baddeleyite-type hafnium(IV) oxide, Al incorporated on the Hf sublattice adjacent to a vacant O site, 4-coordinate O site, mean O–Hf bond length 2.20 Å, spin-only moments 0 μB (charge -1) and 1 μB (charge -2) / r2SCAN meta-GGA (remark: the pair isn't bound at some charges; one charge would lose its carrier to a band; this method missed its lab check) / transition level above valence band (-1/-2): 4.74 eV / transition level below conduction band (-1/-2): -0.15 eV
zinc-blende AlP in F-43m, Bi on Al's site / DD-RSH-CAM (remark: spin-orbit coupling matters here, and is left out) / transition level above valence band (+2/+1): 0.90 eV / transition level below conduction band (+2/+1): 1.59 eV / transition level above valence band (+1/0): 1.49 eV / transition level below conduction band (+1/0): 1.00 eV
zincblende boron monophosphide, Rh incorporated on the B sublattice / r2SCAN with HSE06 band edges (remark: less sure for a partly filled d or f shell) / transition level above valence band (+2/+1): 0.34 eV / transition level below conduction band (+2/+1): 1.62 eV
CdTe (cadmium(II) telluride), Na incorporated on the Cd sublattice adjacent to a vacant Cd site, ground-state structure at each charge state q / r2SCAN meta-GGA (remark: the pair may not be bound; not checked against measurements) / transition level above valence band (-1/-3): 0.81 eV / pressure coefficient of the transition level's height above the valence band (-1/-3): -5 meV/GPa / pressure coefficient of the transition level's depth below the conduction band (-1/-3): 84 meV/GPa
free-standing 2H-MoTe₂ monolayer with an adsorbed Ge atom / r2SCAN+rVV10 with spin–orbit coupling (remark: such values missed their lab check) / transition level above valence band (+2/+1): -0.06 eV / transition level below conduction band (+2/+1): 1.10 eV / transition level relative to the vacuum level (+2/+1): -5.01 eV / transition level above valence band (+1/0): 0.30 eV / transition level below conduction band (+1/0): 0.74 eV / transition level relative to the vacuum level (+1/0): -4.64 eV
Ti_Se in free-standing monolayer InSe / r2SCAN+rVV10 (remark: the same atoms are lower as another defect; such values missed their lab check) / transition level above valence band (+2/+1): -0.69 eV / transition level below conduction band (+2/+1): 2.76 eV / transition level relative to the vacuum level (+2/+1): -6.96 eV / transition level above valence band (+1/0): 0.69 eV / transition level below conduction band (+1/0): 1.38 eV / transition level relative to the vacuum level (+1/0): -5.58 eV
tetragonal zirconium(IV) oxide, In incorporated on the Zr sublattice / r2SCAN with HSE06 band edges (remark: the host's gap may be too narrow; the carriers probably lie mostly on the host's atoms; this method missed its lab check) / transition level above valence band (+1/-1): 1.40 eV / transition level below conduction band (+1/-1): 4.31 eV
Co atom dissolved interstitially in amorphous Nb₂O₅, most stable site in each amorphous cell, cell-averaged / HSE06 on r2SCAN geometries (remark: not checked against measurements; a learned potential made the glass; charge or spin leaves the guest in some cells; an electronic state is unsure) / transition level above valence band (+2/0): 3.96 eV
rhombohedral perovskite lanthanum aluminium oxide, Si incorporated on the O sublattice / HSE06 hybrid DFT (remark: r2SCAN misplaces the host's 4f levels; an unsure finite-size correction; the host's gap may be too narrow) / transition level above valence band (+6/+4): 2.64 eV / transition level below conduction band (+6/+4): 2.84 eV
alpha-quartz SiO2 in P3221, B on Si's site next to interstitial Cu, net spin 1 μB at charge -1 and 0 μB at charge -2, in a metastable form at charge -2 / DD-r2SCAN (remark: one charge is never the lowest (negative U)) / transition level above valence band (-1/-2): 8.50 eV / transition level below conduction band (-1/-2): 2.08 eV
Ge (germanium), Hg on a lattice site, ground-state structure at each charge state q / DD-r2SCAN / transition level above valence band (-1/-2): 0.30 eV / pressure coefficient of the transition level's height above the valence band (-1/-2): 10 meV/GPa / pressure coefficient of the transition level's depth below the conduction band (-1/-2): 38 meV/GPa [experiment: Ge (Fd-3m): defect level above the valence band 0.087 eV (for Hg, double acceptor, first level)]
ordered Hf₀.₅Zr₀.₅O₂ in Cmmm, orthorhombic, Co incorporated on the Hf sublattice / DD-RSH-CAM (remark: less sure for a partly filled d or f shell; a charge may not be stable; this method missed its lab check) / transition level above valence band (+1/0): 1.43 eV / transition level below conduction band (+1/0): 5.10 eV / transition level above valence band (0/-1): 1.62 eV / transition level below conduction band (0/-1): 4.90 eV
anatase (titanium(IV) oxide), N incorporated on the O sublattice, total magnetization (μB): 1 for q = +6, 0 for q = +5, metastable minimum for q = +6 / r2SCAN meta-GGA (remark: it has rearranged away from the named sites; one charge is never the lowest (negative U); an unsure charge correction; one charge would lose its carrier to a band; the host itself traps this carrier about as well; this method missed its lab check) / transition level above valence band (+6/+5): -0.20 eV / transition level below conduction band (+6/+5): 2.72 eV
fluorite calcium difluoride, La incorporated on the Ca sublattice adjacent to Na incorporated on the Ca sublattice, ground-state structure at each charge state q / DD-r2SCAN (remark: not checked against measurements) / transition level above valence band (+1/0): 2.82 eV / pressure coefficient of the transition level's height above the valence band (+1/0): -8 meV/GPa / pressure coefficient of the transition level's depth below the conduction band (+1/0): 79 meV/GPa
substrate-free 1L 1T-ZrSe₂ containing an intralayer H interstitial / HSE06 hybrid DFT (remark: the same atoms are lower as another defect; such values missed their lab check) / transition level above valence band (+1/-1): 0.53 eV / transition level below conduction band (+1/-1): 0.68 eV / transition level relative to the vacuum level (+1/-1): -5.65 eV
stibnite Sb2S3 in Pnma, B on Sb's site, on the 4c site with 6 S neighbours at a mean 2.84 Å / HSE06 hybrid DFT (remark: a lower state may be missing) / transition level above valence band (0/-2): 1.42 eV / transition level below conduction band (0/-2): 0.42 eV
an extra Rh atom in hydrogenated amorphous silicon, with 10% H, mean over cells' lowest sites / PBEsol on r2SCAN geometries (remark: not checked against measurements; a learned potential made the glass; this method may prefer other sites; a charge between them is left out, as it didn't stay on the guest) / transition level above valence band (+1/-1): 0.54 eV
Rh atom dissolved interstitially in amorphous ZrO₂, most stable site in each amorphous cell, cell-averaged / PBEsol on r2SCAN geometries (remark: not checked against measurements; a learned potential made the glass) / transition level above valence band (+3/+1): 1.67 eV / transition level above valence band (+1/-1): 2.49 eV
GaP (gallium monophosphide), Nb incorporated on the Ga sublattice, total magnetic moment 1 μB for q = +1 and 2 μB for q = 0 / r2SCAN meta-GGA (remark: this method missed its lab check) / transition level above valence band (+1/0): 0.31 eV / transition level below conduction band (+1/0): 1.54 eV
alpha-aluminum(III) oxide, Y incorporated on the Al sublattice adjacent to a vacant O site, total magnetic moment 1 μB for q = +3 and 0 μB for q = +2 / HSE06 hybrid DFT / transition level above valence band (+3/+2): 0.26 eV / transition level below conduction band (+3/+2): 7.85 eV
an adatom of In on free-standing monolayer GaSe / rev-vdW-DF2 (remark: a carrier spreads over the cell; such values missed their lab check) / transition level above valence band (+1/0): 1.51 eV / transition level below conduction band (+1/0): 0.35 eV / transition level relative to the vacuum level (+1/0): -4.51 eV / transition level above valence band (0/-1): 2.03 eV / transition level below conduction band (0/-1): -0.17 eV / transition level relative to the vacuum level (0/-1): -3.98 eV
an extra Ag atom in amorphous Zn2SiO4, mean over cells' lowest sites / DD-PBE0 on r2SCAN geometries (remark: not checked against measurements; a learned potential made the glass) / transition level above valence band (+2/+1): 1.13 eV
cubic ordered Mg₀.₂₅Zn₀.₇₅Se in P-43m, cubic, Ni incorporated on the Mg sublattice, alloy with an ordered atomic arrangement / HSE06 hybrid DFT (remark: less sure for a partly filled d or f shell; the host's gap may be too narrow; this method missed its lab check) / transition level above valence band (0/-1): 2.00 eV / transition level below conduction band (0/-1): 0.64 eV
cubic ordered Mg₀.₇₅Cd₀.₂₅Te in P-43m, cubic, Fe incorporated on the Cd sublattice, alloy with an ordered atomic arrangement / DD-RSH-CAM (remark: spin-orbit coupling matters here, and is left out; less sure for a partly filled d or f shell; this method missed its lab check) / transition level above valence band (+1/0): 0.23 eV / transition level below conduction band (+1/0): 3.12 eV
an adatom of O on free-standing monolayer SnO / r2SCAN+rVV10 with spin–orbit coupling (remark: the adatom has sunk in, nearly as a split interstitial; such values missed their lab check) / transition level above valence band (+2/0): 0.17 eV / transition level below conduction band (+2/0): 3.24 eV / transition level relative to the vacuum level (+2/0): -5.69 eV
an extra Ni atom in amorphous SiBCN with 8% H, mean over cells' lowest sites / r2SCAN+rVV10 on r2SCAN geometries (remark: not checked against measurements; the glass is a bond-switching model; the guest binds to a flaw of the glass in some cells; charge or spin leaves the guest in some cells) / transition level above valence band (+1/0): 0.92 eV
tetragonal ordered In₀.₅Al₀.₅P in P-4m2, tetragonal, Mo incorporated on the In sublattice / r2SCAN with HSE06 band edges (remark: less sure for a partly filled d or f shell) / transition level above valence band (+1/0): 1.24 eV / transition level below conduction band (+1/0): 1.02 eV / transition level above valence band (0/-1): 1.86 eV / transition level below conduction band (0/-1): 0.40 eV
orthorhombic ordered Mg₀.₅Zn₀.₅O in Pmc2₁, orthorhombic, H incorporated on the O sublattice, ordered alloy, lattice site 2a, coordination shell Mg ×2, Zn ×2 at avg. 1.98 Å / r2SCAN with HSE06 band edges + a hydrogenic model with r2SCAN's band mass (remark: the host's gap may be too narrow; this method missed its lab check) / transition level above valence band (+1/0): 3.78 eV / transition level below conduction band (+1/0): 0.08 eV
CuAu-I ordered In₀.₅Ga₀.₅As, S incorporated on the As sublattice adjacent to a H interstitial, chemically ordered alloy, most stable configuration at every charge state / HSE06 hybrid DFT (remark: the pair may not be bound; not checked against measurements) / transition level above valence band (+2/0): 0.29 eV / pressure coefficient of the transition level's height above the valence band (+2/0): -33 meV/GPa / pressure coefficient of the transition level's depth below the conduction band (+2/0): 136 meV/GPa
diamond cubic Si in Fd-3m, C on Si's site next to S on Si's site, net spin 1 μB at charge +1 and 0 μB at charge 0 / HSE06 hybrid DFT / transition level above valence band (+1/0): 0.42 eV / transition level below conduction band (+1/0): 0.72 eV
single Rh interstitial in silicon-rich amorphous SiN:H with 13% H content, most stable site in each amorphous cell, cell-averaged / DD-PBE0 on r2SCAN geometries (remark: not checked against measurements; the glass is a bond-switching model) / transition level above valence band (+1/0): 1.66 eV / transition level above valence band (0/-1): 1.80 eV
β-trisilicon tetranitride in P6₃/m, hexagonal, B incorporated on the Si sublattice adjacent to a Si-on-N antisite defect, N site with Si coordination number 3 and average bond distance 1.74 Å, supercell moment 1 μB for charge -1, 0 μB for charge -2, metastable atomic arrangement for charge -1 / r2SCAN meta-GGA (remark: one charge is never the lowest (negative U); the same atoms are lower as another defect; this method missed its lab check) / transition level above valence band (-1/-2): 2.92 eV / transition level below conduction band (-1/-2): 2.07 eV